Simulation summary

| Compound | Symmetry | System | Functional | Surface energy σ [J m-2] |
|---|---|---|---|---|
| ZrNbC₂ | R3̄m | (101̄4) facet | r²SCAN | 1.58 |